Calculated properties

formula, system, theory, remark, result
gaseous Co(CO)2(NO)(NCMe), name: (acetonitrile)dicarbonyl(nitrosyl)cobalt, G0W0@ωB97X-D3(BJ)//ωB97X-D3(BJ), not checked against measurements; spin-contaminated, "binding energy of occupied level 13 (counted from the highest, with levels of like energy grouped) 15.5 eV; binding energy of occupied level 14 (counted from the highest, with levels of like energy grouped) 15.5 eV; binding energy of occupied level 15 (counted from the highest, with levels of like energy grouped) 15.5 eV; binding energy of occupied level 16 (counted from the highest, with levels of like energy grouped) 15.7 eV; binding energy of occupied level 17 (counted from the highest, with levels of like energy grouped) 16.2 eV; binding energy of occupied level 18 (counted from the highest, with levels of like energy grouped) 16.5 eV"
gaseous FeF(CO)2, name: dicarbonylfluoroiron, G0W0@ωB97X-D3(BJ)//ωB97X-D3(BJ), not checked against measurements; a ground state's spin is unsure, "binding energy of occupied level 13 (counted from the highest, with levels of like energy grouped) 15.6 eV; binding energy of occupied level 14 (counted from the highest, with levels of like energy grouped) 16.0 eV; binding energy of occupied level 15 (counted from the highest, with levels of like energy grouped) 16.6 eV; binding energy of occupied level 16 (counted from the highest, with levels of like energy grouped) 16.8 eV; binding energy of occupied level 17 (counted from the highest, with levels of like energy grouped) 19.9 eV; binding energy of occupied level 18 (counted from the highest, with levels of like energy grouped) 33.5 eV"
gaseous RuO2F2, name: difluorodioxoruthenium, G0W0@ωB97X-D3(BJ)//ωB97X-D3(BJ), not checked against measurements, "binding energy of occupied level 13 (counted from the highest, with levels of like energy grouped) 31.2 eV; binding energy of occupied level 14 (counted from the highest, with levels of like energy grouped) 36.1 eV"
gaseous SnHCl2, name: dichlorohydridotin, G0W0@ωB97X-D3(BJ)//ωB97X-D3(BJ), not checked against measurements, "binding energy of occupied level 13 (counted from the highest, with levels of like energy grouped) 25.2 eV"
gaseous Rh(Me-amd)(CO)2, "name: dicarbonyl(N,N'-dimethylacetamidinato)rhodium", G0W0@ωB97X-D3(BJ)//ωB97X-D3(BJ), not checked against measurements, "binding energy of occupied level 13 (counted from the highest, with levels of like energy grouped) 15.5 eV; binding energy of occupied level 14 (counted from the highest, with levels of like energy grouped) 15.6 eV; binding energy of occupied level 15 (counted from the highest, with levels of like energy grouped) 15.8 eV; binding energy of occupied level 16 (counted from the highest, with levels of like energy grouped) 15.9 eV; binding energy of occupied level 17 (counted from the highest, with levels of like energy grouped) 16.4 eV; binding energy of occupied level 18 (counted from the highest, with levels of like energy grouped) 16.5 eV"
gaseous Ta(SiMe3)F4, name: tetrafluoro(trimethylsilyl)tantalum, G0W0@ωB97X-D3(BJ)//ωB97X-D3(BJ), not checked against measurements, "binding energy of occupied level 13 (counted from the highest, with levels of like energy grouped) 15.5 eV; binding energy of occupied level 14 (counted from the highest, with levels of like energy grouped) 16.0 eV; binding energy of occupied level 15 (counted from the highest, with levels of like energy grouped) 16.2 eV; binding energy of occupied level 16 (counted from the highest, with levels of like energy grouped) 16.2 eV; binding energy of occupied level 17 (counted from the highest, with levels of like energy grouped) 16.8 eV; binding energy of occupied level 18 (counted from the highest, with levels of like energy grouped) 17.0 eV"
gaseous Hf(NEt2), name: (diethylamido)hafnium, G0W0@ωB97X-D3(BJ)//ωB97X-D3(BJ), not checked against measurements, "binding energy of occupied level 13 (counted from the highest, with levels of like energy grouped) 18.8 eV; binding energy of occupied level 14 (counted from the highest, with levels of like energy grouped) 21.0 eV; binding energy of occupied level 15 (counted from the highest, with levels of like energy grouped) 22.9 eV; binding energy of occupied level 16 (counted from the highest, with levels of like energy grouped) 24.4 eV; binding energy of occupied level 17 (counted from the highest, with levels of like energy grouped) 27.3 eV; binding energy of occupied level 18 (counted from the highest, with levels of like energy grouped) 39.5 eV"
gaseous Nb(O)H(OiPr)2, name: hydridodiisopropoxooxoniobium, G0W0@ωB97X-D3(BJ)//ωB97X-D3(BJ), not checked against measurements, "binding energy of occupied level 13 (counted from the highest, with levels of like energy grouped) 15.1 eV; binding energy of occupied level 14 (counted from the highest, with levels of like energy grouped) 15.8 eV; binding energy of occupied level 15 (counted from the highest, with levels of like energy grouped) 16.6 eV; binding energy of occupied level 16 (counted from the highest, with levels of like energy grouped) 19.6 eV; binding energy of occupied level 17 (counted from the highest, with levels of like energy grouped) 19.7 eV; binding energy of occupied level 18 (counted from the highest, with levels of like energy grouped) 22.8 eV"
gaseous Mo(CO)4(CNMe), name: tetracarbonyl(methyl isocyanide)molybdenum, G0W0@ωB97X-D3(BJ)//ωB97X-D3(BJ), not checked against measurements, "binding energy of occupied level 13 (counted from the highest, with levels of like energy grouped) 18.1 eV; binding energy of occupied level 14 (counted from the highest, with levels of like energy grouped) 18.6 eV; binding energy of occupied level 15 (counted from the highest, with levels of like energy grouped) 18.9 eV; binding energy of occupied level 16 (counted from the highest, with levels of like energy grouped) 25.4 eV; binding energy of occupied level 17 (counted from the highest, with levels of like energy grouped) 30.3 eV; binding energy of occupied level 18 (counted from the highest, with levels of like energy grouped) 33.3 eV"
gaseous AsH(iPr), name: hydrido(isopropyl)arsenic, G0W0@ωB97X-D3(BJ)//ωB97X-D3(BJ), not checked against measurements, "binding energy of occupied level 13 (counted from the highest, with levels of like energy grouped) 20.0 eV; binding energy of occupied level 14 (counted from the highest, with levels of like energy grouped) 20.4 eV; binding energy of occupied level 15 (counted from the highest, with levels of like energy grouped) 22.6 eV; binding energy of occupied level 16 (counted from the highest, with levels of like energy grouped) 25.2 eV"
gaseous Ni(dmamp)2, name: bis(1-dimethylamino-2-methyl-2-propoxo)nickel, G0W0@ωB97X-D3(BJ)//ωB97X-D3(BJ), not checked against measurements, "binding energy of occupied level 13 (counted from the highest, with levels of like energy grouped) 12.3 eV; binding energy of occupied level 14 (counted from the highest, with levels of like energy grouped) 12.6 eV; binding energy of occupied level 15 (counted from the highest, with levels of like energy grouped) 13.3 eV; binding energy of occupied level 16 (counted from the highest, with levels of like energy grouped) 13.9 eV; binding energy of occupied level 17 (counted from the highest, with levels of like energy grouped) 14.3 eV; binding energy of occupied level 18 (counted from the highest, with levels of like energy grouped) 14.7 eV"
gaseous Si(iPr)4, name: tetraisopropylsilane, G0W0@ωB97X-D3(BJ)//ωB97X-D3(BJ), -, "binding energy of occupied level 13 (counted from the highest, with levels of like energy grouped) 16.3 eV; binding energy of occupied level 14 (counted from the highest, with levels of like energy grouped) 18.9 eV; binding energy of occupied level 15 (counted from the highest, with levels of like energy grouped) 19.8 eV"